DFT-r2SCAN run on PtNiGeSi (space group P2_1/m), (010) slab, 7.1 Å thick film finished: γ_surf = 1.6 J/m2
PET-OMAD-S (machine-learned potential) run on CuIn4 (space group Ccce) (remark: without LO-TO splitting) finished: highest Γ-point phonon frequency = 169 1/cm
optB88-vdW run on Nb3CN2 (space group Immm) (remark: doubtful: it includes the strain energy of another functional's geometry) finished: ΔE_f = -1.0 eV/atom
DFT-PBEsol run on ytterbium (space group Fm-3m) finished: cell parameter a = 5.280 Å [measured: a = 5.49 Å (293 K)]
PET-OMat-S+D3(BJ) (machine-learned potential) run on Cs3RbWSeO6 (space group P3) finished: Debye characteristic temperature from elastic data = 135.4 K
rSCAN run on thenardite (Na2SO4) (space group Fddd), (010) surface, 7.3 Å film finished: EA = 1.8 eV
PET-MAD-S 1.6 (machine-learned potential) run on WIrO4 (space group Cmmm), (010) slab, 6.8 Å thick film finished: γ_surf = 1.2 J/m2
PBE0@PBE run on germanium(II) telluride, 2D sheet finished: VBM depth below vacuum = 4.8 eV
DFT-r2SCAN run on NbInN2 (space group P4/mmm) finished: N(E) within ~0.4 eV of E_F = 0.437 states/eV per atom
DFT-PBE run on Pb4Se3S (space group Pm-3m) finished: Debye characteristic temperature from elastic data = 200.4 K
DFT (LDA) run on lithium metaniobate, (10-11) slab, thickness: approx. 9 Å finished: EA = 4.1 eV
DFT-r2SCAN run on tetragonal AISe, neutral interstitial indium (In_{i}), 32-atom supercell, referenced to the pure elements (remark: doubtful) finished: energy of formation = 1.7 eV
DFT (LDA) run on InGaN2 (space group P3m1), neutral In vacancy (site 1 of 3), 36-atom cell, from the pure elements (remark: doubtful: it includes the strain energy of another functional's geometry) finished: energy of formation = 6.9 eV
DFT (LDA) run on beta-GaSe (space group P63/mmc), sheet, 1 layer finished: cleavage energy = 0.1 J/m2
DFT-PBE run on FeNiB2 (space group Pmn2_1), (010) slab, 5.2 Å thick film (remark: doubtful) finished: N(E) within ~0.2 eV of E_F = 0.937 states/eV per atom
DFT (LDA) run on lithium indium ditelluride (space group P3m1), (11-20) slab, 4.5 Å thick film finished: EA = 3.7 eV